Simulation summary

a-InGaZnO (In:Ga:Zn = 3:2:1) with one O atom replaced by F, Fermi level at Ec, μ referenced to ½E[F₂] and ½E[O₂] by HSE (remark: a learned potential made the glass; not checked against measurements; some of its traps are shallow in r2SCAN, and may ionise in a larger cell) → σ of the defect formation energy E^f over all sampled sites for q = -1 0.59 eV
a-InGaZnO₄ (cooling rate 270 K/ps), O atom (neighbours In at 2.05 Å (which has 5 O), In at 2.05 Å (5 O), In at 2.10 Å (6 O)), non-defective cell, melt-quench realization 1, spectrum broadened by 1 eV, photon energies calibrated using the experimental ZnO peak by r2SCAN with half a core hole (remark: such values missed their lab check; a learned potential made the glass) → onset energy of the oxygen K-edge NEXAFS spectrum at the 0.25 Mb level 531.06 eV, O K-edge absorption centroid position in the 528–548 eV window 538.73 eV, energy position of peak 1 of 4 in the O K-edge X-ray absorption near-edge structure 532.7 eV, position of the 2nd of 4 oxygen K-edge absorption peaks 536.1 eV, energy of the 3rd of 4 absorption maxima at the oxygen K edge 538.1 eV, energy position of peak 4 of 4 in the O K-edge X-ray absorption near-edge structure 543.8 eV
Zr in place of one Al atom 2.5 Å below the Al/Sc-terminated Al3Sc(111) surface by rev-vdW-DF2 (remark: this method missed its lab check on pure metals) → substitution energy of Zr for Al relative to bulk Zr and bulk Al 0.92 eV, E_segr from a like site at 4.9 Å depth to this site (negative if exothermic) -0.17 eV
monoclinic HfO₂ in P2₁/c, no. 14, calcium–hydrogen defect pair (Ca_Hf–Hᵢ), charge -1, C1 symmetry, local vibrational mode: the highest of 3, mainly a stretch of O-H by r²SCAN (remark: rough, as the stretch pulls hard on its neighbours) → deuterium isotopic shift Δν in the harmonic approximation (D substituted for the defect H) -857.7 1/cm, harmonic H/D frequency ratio with the defect's H replaced by D 1.371, ¹⁶O → ¹⁸O isotope shift of the harmonic frequency for an O atom 0.99 Å from the defect H atom -10.9 1/cm
bare W(110), H2O adsorbed on a full inhibitor layer of benzaldehyde (bound by benzaldehyde → C7H5O* + ½ H2; 2.0 per nm²), 1.48 nm² cell by transition-state theory on r2SCAN+rVV10 (remark: this method missed its lab check on layers' densities and losses; includes a rearrangement of the surface) → Arrhenius activation energy for molecular desorption (250 °C) 0.45 eV, log10 of the prefactor of molecular desorption in s⁻¹ at 250 °C 16.3, log10 of the molecular desorption rate constant in s⁻¹ at 150 °C 11.0, log10 of the molecular desorption rate constant in s⁻¹ at 250 °C 12.0, log10 of the molecular desorption rate constant in s⁻¹ at 350 °C 12.7, log10 of the molecular desorption rate constant in s⁻¹ at 450 °C 13.2
GaN, scandium–vacancy defect pair (Sc_Ga–V_N), net magnetization 1 μB (q = +2), 0 μB (q = +1) by HISS (remark: such values missed their lab check) → reorganization energy in charge state +2, from the optimized geometry of charge state +1 0.90 eV, Huang–Rhys factor for lattice relaxation after the charge-state change +1 → +2, evaluated in charge state +2 37, ħΩ (charge +2, +2/+1 configuration coordinate) 21 meV, reorganization energy in charge state +1, from the optimized geometry of charge state +2 0.97 eV, Huang–Rhys factor for lattice relaxation after the charge-state change +2 → +1, evaluated in charge state +1 36, ħΩ (charge +1, +2/+1 configuration coordinate) 24 meV
pristine Ru(0001), CF3C2H4SH adsorbed, A = 1.01 nm² per cell by optB88-vdW//r2SCAN+rVV10 (remark: not checked against measurements) → adsorption energy for molecular (undissociated) adsorption, negative if favorable -1.61 eV
lanthanum-doped wurtzite GaN (16.7% of cation sites), (0001) film, 0% epitaxial strain, one Ga₄₀La₈N₄₈ SQS supercell by GGA-PBEsol (remark: the same calculation in r2SCAN+rVV10 missed its lab check) → high-frequency relative permittivity ε∞ perpendicular to c 6.81, out-of-plane optical dielectric constant (parallel to c) 6.91
polar orthorhombic (Pca21) HfO2 with Ca on 3.12% of the cation sites and compensating vacancies on 1.56% of the O sites, stress-free, one quasi-random Hf31CaO63 cell, uniform polarization reversal with oxygen crossing the cation planes, through Pbcm by LDA (remark: the same calculation in r2SCAN+rVV10 missed its lab check; real films switch at far lower fields) → intrinsic switching field from the maximum slope of the energy path, forward 19.1 MV/cm, intrinsic Ec from the steepest slope of the path (backward) 19.1 MV/cm
amorphous indium-zinc oxide (1:2 In:Zn), O atom (bonded to 2 In and 2 Zn; 3.68 Å from the defect) at an O vacancy (charge +2; the missing O was bonded to 1 In and 3 Zn; nearest metals Zn at 2.0 Å, Zn at 2.2 Å, In at 2.4 Å, Zn at 2.7 Å and Zn at 3.3 Å) by LAK on r2SCAN geometries (remark: such values missed their lab check; a learned potential made the glass; includes a lasting rearrangement of the glass) → oxygen-17 quadrupolar coupling C_Q 1.90 MHz
BN in F4̄3m, no. 216, antiphase boundary on (110), laterally shifted from the ideal geometry, p = 10×10²⁰ cm⁻³ by r²SCAN → dilatation normal to the fault plane 0.064 angstrom
atomic Cl adsorbate on non-crystalline SiO₂ with 4.1 OH per nm², adsorbate surface density 0.69 × 10¹⁸ m⁻² by r2SCAN+rVV10 (remark: this method missed its lab check; one small patch, and a learned potential made the glass; the surface is metastable, as it has a lower form) → adsorption energy, defined as E(adsorbate/surface) − E(surface) − E(free adsorbate) -0.52 eV, E(adsorbate/surface) − E(surface) − ½E(Cl₂) 0.79 eV